[DFT (r2SCAN)] orthorhombic Ca2CeH8 in Immm, No. 71: electron mass (along a) = 11 m_e, electron mass (along b) = 36 m_e
[hybrid DFT (HSE06)] monoclinic AgVP2S6 in P2/c, No. 13: calculated band gap = 1.5 eV
[DFT (r2SCAN)] hexagonal Ti6In2Si in P-62m, No. 189: volume = 18 Å³/atom
[DFT (r2SCAN)] TlAg6F12 in R-3: electron density of states mass = 9.1 m_e, effective density of conduction states at 300 K = 6.9e+20 per cm³, distance to the next conduction band of its spin = 0.00 eV, distance to the conduction bottom of the other spin = 1.32 eV, hole mass = 7.9 m_e, hole density of states mass = 11 m_e